Simulation summary

At the r2SCAN with semicore states level, an In atom (bonded to 5 O at 1.99 to 2.23 Å) in amorphous indium zinc oxide with an atomic In:Zn ratio of 1:1 (defect-free, quenched sample 3) (remark: such values missed their lab check, which had only other elements; a learned potential made the glass) shows a quadrupole coupling C_Q of ¹¹⁵In of -149 MHz.
According to r²SCAN, an In atom (bonded to 5 O; 3.42 Å from the defect) at an O vacancy holding one H (charge -1; as H on metal; the missing O was bonded to 1 In, 1 Ga and 1 Zn; nearest metals In at 1.9 Å, Ga at 2.1 Å, Zn at 2.1 Å, Ga at 2.8 Å and Ga at 3.2 Å) in InGaZnO4 in the amorphous state (remark: such values missed their lab check, which had only other elements; a learned potential made the glass; it may ionize in a larger cell; metals trap two of the electrons, and in HSE06 such forms are almost never as stable as charge +1; the sign means little, as η is near 1) has a quadrupole coupling C_Q of ¹¹⁵In of 116 MHz and a field-gradient asymmetry η of 0.94.
At the HSE06 on r2SCAN geometries level, an In atom (bonded to 5 O; 3.85 Å from the defect) at interstitial H (charge +1; as a hydroxyl; nearest metals In at 2.4 Å, In at 2.5 Å, Ga at 2.6 Å, In at 2.8 Å and In at 3.0 Å) in non-crystalline In–Ga–Zn oxide with [In]:[Ga]:[Zn] = 2:1:1 (remark: such values missed their lab check, which had only other elements; a learned potential made the glass) shows a quadrupole coupling C_Q of ¹¹⁵In of 279 MHz.
At the HSE06 on r2SCAN geometries level, an In atom (neighbours O at 2.12, 2.12, 2.14 and 2.27 Å; H at 1.78 and 2.34 Å; nearest metal Ga at 3.07 Å; 1.78 Å from the defect) at an O vacancy holding two H (charge 0; as two H on metals; the missing O was bonded to 2 In and 1 Ga; nearest metals Ga at 1.9 Å, In at 2.1 Å, In at 2.2 Å, Ga at 3.6 Å and In at 3.7 Å) in amorphous indium gallium oxide with an atomic In:Ga ratio of 1:1 (remark: such values missed their lab check, which had only other elements; a learned potential made the glass) shows a quadrupole coupling C_Q of ¹¹⁵In of -354 MHz and a field-gradient asymmetry η of 0.62.
According to LAK on r2SCAN geometries, an In atom (bonded to 6 O; 2.45 Å from the defect) at interstitial H (charge -1; as a hydroxyl; nearest metals Zn at 2.2 Å, In at 2.5 Å, In at 2.7 Å, Ga at 3.3 Å and Ga at 3.3 Å) in non-crystalline In–Ga–Zn oxide with [In]:[Ga]:[Zn] = 3:1:2 (remark: such values missed their lab check, which had only other elements; a learned potential made the glass; the structure isn't a minimum in HSE06; it may ionize in a larger cell; metals trap two of the electrons, and in HSE06 such forms are almost never as stable as charge +1; includes a lasting rearrangement of the glass) has a quadrupole coupling C_Q of ¹¹⁵In of 291 MHz.
According to r²SCAN, an In atom (bonded to 5 O; 3.59 Å from the defect) at an O vacancy holding two H (charge 0; as two H on metals; the missing O was bonded to 4 In; nearest metals In at 2.0 Å, In at 2.1 Å, In at 2.9 Å, In at 3.2 Å and In at 3.6 Å) in amorphous In2O3 (remark: such values missed their lab check, which had only other elements; a learned potential made the glass; the structure isn't a minimum in HSE06) has a quadrupole coupling C_Q of ¹¹⁵In of 284 MHz and a field-gradient asymmetry η of 0.23.
At the HSE06 on r2SCAN geometries level, an In atom (bonded to 6 O; to 5 O without the defect; 2.70 Å from the defect) at interstitial H (charge -1; as H on metal; nearest metals Zn at 1.6 Å, Zn at 1.7 Å, In at 2.6 Å, In at 2.7 Å and In at 3.5 Å) in amorphous In-Ga-Zn oxide (In:Ga:Zn = 3:1:1) (remark: such values missed their lab check, which had only other elements; a learned potential made the glass; usually not the lowest form at this charge; includes a lasting rearrangement of the glass) shows a quadrupole coupling C_Q of ¹¹⁵In of -280 MHz.
At the r²SCAN level, an In atom (bonded to 6 O; 3.26 Å from the defect) at interstitial H (charge +1; as a hydroxyl; nearest metals In at 2.4 Å, Zn at 2.5 Å, In at 2.6 Å, Zn at 2.9 Å and In at 3.2 Å) in amorphous indium zinc oxide with an atomic In:Zn ratio of 5:1 (remark: such values missed their lab check, which had only other elements; a learned potential made the glass) shows a quadrupole coupling C_Q of ¹¹⁵In of -182 MHz and a field-gradient asymmetry η of 0.17.
At the HSE06 on r2SCAN geometries level, an In atom (bonded to 6 O; 3.72 Å from the defect) at interstitial H (charge +1; as a hydroxyl; nearest metals In at 2.6 Å, In at 2.6 Å, Ga at 2.7 Å, In at 3.1 Å and Zn at 3.2 Å) in non-crystalline In–Ga–Zn oxide with [In]:[Ga]:[Zn] = 10:1:1 (remark: such values missed their lab check, which had only other elements; a learned potential made the glass) shows a quadrupole coupling C_Q of ¹¹⁵In of -136 MHz.
According to LAK on r2SCAN geometries, an In atom (bonded to 5 O and 1 H; to 6 O without the defect; 1.79 Å from the defect) at an O vacancy holding one H (charge -1; as H on metal; the missing O was bonded to 2 In and 2 Ga; nearest metals In at 2.0 Å, In at 2.3 Å, Ga at 2.3 Å, Ga at 2.3 Å and In at 2.9 Å) in amorphous In-Ga-Zn oxide (In:Ga:Zn = 3:2:1) (remark: such values missed their lab check, which had only other elements; a learned potential made the glass; it may ionize in a larger cell; metals trap two of the electrons, and in HSE06 such forms are almost never as stable as charge +1) has a quadrupole coupling C_Q of ¹¹⁵In of -160 MHz.
According to LAK on r2SCAN geometries, an In atom (bonded to 5 O; to 4 O without the defect; 3.57 Å from the defect) at an O vacancy (charge +2; the missing O was bonded to 3 In; nearest metals In at 2.2 Å, In at 2.2 Å, In at 2.8 Å, In at 3.3 Å and In at 3.6 Å) in amorphous indium zinc oxide with an atomic In:Zn ratio of 2:1 (remark: such values missed their lab check, which had only other elements; a learned potential made the glass; includes a lasting rearrangement of the glass) has a quadrupole coupling C_Q of ¹¹⁵In of -216 MHz.
According to LAK on r2SCAN geometries, an In atom (bonded to 6 O at 2.11 to 2.51 Å) in amorphous indium gallium oxide with an atomic In:Ga ratio of 3:1 (defect-free, quenched sample 1) (remark: such values missed their lab check, which had only other elements; a learned potential made the glass) has a quadrupole coupling C_Q of ¹¹⁵In of 251 MHz.
According to r2SCAN with semicore states, an In atom (bonded to 6 O at 2.08 to 2.39 Å) in amorphous In-Ga-Zn oxide (In:Ga:Zn = 4:2:3) (defect-free, quenched sample 3) (remark: such values missed their lab check, which had only other elements; a learned potential made the glass) has a quadrupole coupling C_Q of ¹¹⁵In of -334 MHz.
According to r²SCAN, an In atom (with a share of the trapped electrons; neighbours O at 2.11, 2.14 and 2.15 Å; nearest metal Zn at 2.59 Å; 2.41 Å from the defect) at interstitial H (charge -1; as a hydroxyl; nearest metals In at 2.4 Å, Zn at 2.5 Å, Zn at 2.6 Å, Zn at 2.8 Å and Zn at 2.9 Å) in amorphous In-Zn oxide (In:Zn = 1:3) (remark: such values missed their lab check, which had only other elements; a learned potential made the glass; it may ionize in a larger cell; metals trap two of the electrons, and in HSE06 such forms are almost never as stable as charge +1; includes a lasting rearrangement of the glass) has a quadrupole coupling C_Q of ¹¹⁵In of -348 MHz and a field-gradient asymmetry η of 0.07.
According to HSE06 on r2SCAN geometries, an In atom (bonded to 5 O at 2.05 to 2.24 Å) in non-crystalline In–Ga–Zn oxide with [In]:[Ga]:[Zn] = 2:2:1 (defect-free, quenched sample 2) (remark: such values missed their lab check, which had only other elements; a learned potential made the glass; the sign means little, as η is near 1) has a quadrupole coupling C_Q of ¹¹⁵In of -163 MHz.